## reaction Rh(cod)* → Rh(cyclo[CH2CH2CHCHCH2CHCHCH])* + H* on Rh(111), cod: 1,5-cyclooctadiene
rev-vdW-DF2 results
remark: this method puts whole depositions too far uphill
energy of reaction with all species adsorbed separately: 0.12 eV

## SiH3SiH2SiH2* → SiH3SiH2* + SiH2* on TiSi(210) (Si-term., b < c < a)
RPBE//rev-vdW-DF2 results
remark: not checked against measurements; an adsorbate has partly split
energy of reaction with all species adsorbed separately: -0.15 eV

## CH3CH(CH2)NC(CH3)NCH(CH3)CH3* fragmentation step giving CH3CH(CH3)NC(CH3)N* + CH3CHCH2* on a NiAl(110) slab with an Al/Ni mixed termination
r2SCAN+rVV10//rev-vdW-DF2 results
remark: not checked against measurements
energy of reaction with all species adsorbed separately: -0.30 eV

## the reaction (Cp)* → cyclo[CCHCHCHCH]* + H* on N/Ti-terminated TiN(100)
r2SCAN+rVV10//rev-vdW-DF2 results
remark: not checked against measurements
energy of reaction with all species adsorbed separately: 1.47 eV

## amorphous phase of Zn2SiO4, reaction Si-O + H2O → Si-OH + H-O of one molecule with one Si-O bond, averaged over 3 representative bonds
r2SCAN on r2SCAN+rVV10 geometries results
remark: the same calculation in r2SCAN+rVV10 missed its lab check on reaction energies; a learned potential made the glass; the search is unsure in glasses with a metal; at some sites the attacked bond doesn't fully break; at some sites it includes a lasting rearrangement of the glass
reaction energy ΔE referenced to the isolated molecule and the bare glass, negative if favorable: 0.64 eV

## reaction Ir(cod)(Cp)* → Ir(cyclo[CCH2CH2CHCHCH2CH2CH])(Cp)* + H* on Ir(211), cod: 1,5-cyclooctadiene
RPBE//rev-vdW-DF2 results
remark: this method puts whole depositions too far uphill
energy of reaction with all species adsorbed separately: -2.40 eV

## pristine Mo(110), reaction MoOCl4 → MoOCl3* + Cl* at a full inhibitor layer of acetylacetone (enol) (bound by Hacac → C5H7O2* + ½ H2; 3.3 per nm²), 1.54 nm² of surface per supercell
r2SCAN+rVV10 results
remark: not checked against measurements; a product has no bond to the surface, and might desorb
final-state energy with products adsorbed, relative to reactants at infinite separation: -1.73 eV

## pristine Pt(111), reaction Mo(NMe2)4 → C8H23MoN4* + H* (by C-H scission; Mo(NMe2)4 = tetrakis(dimethylamido)molybdenum), 1.07 nm² of surface per supercell
RPBE//r2SCAN+rVV10 results
remark: not checked against measurements; its electronic state is in doubt
final-state energy with products adsorbed, relative to reactants at infinite separation: 0.03 eV

## surface step Rh(C2H5)Cl2* + H* → RhCl2* + C2H6* on the Al/Rh-terminated (110) face of RhAl
RPBE//rev-vdW-DF2 results
remark: this method puts whole depositions too far uphill
energy of reaction with all species adsorbed separately: -0.61 eV

## elementary step H2* → 2H* on Ru(0001) with an O precoverage of 7.9 × 10¹⁴ atoms/cm², slab area 1.02 × 10⁻¹⁴ cm² per cell
r2SCAN+rVV10//rev-vdW-DF2 results
remark: not checked against measurements
energy of reaction with all species adsorbed separately: -0.12 eV

## amorphous HfO2 with 6.7 OH per nm², reaction [C4H9S]* + HfCl4 → Cl* + [C4H9S]HfCl3 at a full inhibitor layer of butanethiol (bound by BuSH + OH* → C4H9S* + H2O; 3.3 per nm²), 1.19 nm² cell
rev-vdW-DF2//r2SCAN+rVV10 results
remark: not checked against measurements; one patch of a glass that a learned potential made
net reaction energy with reactants and products at infinite separation: 0.32 eV

## reaction W((CH3)3CN)2* + O* → W(CH3C(CH2)(CH3)N)((CH3)3CN)* + OH* on W(110)
r2SCAN+rVV10//rev-vdW-DF2 results
remark: this method puts whole depositions too far uphill; a ligand is bound by another atom than usual
energy of reaction with all species adsorbed separately: 0.33 eV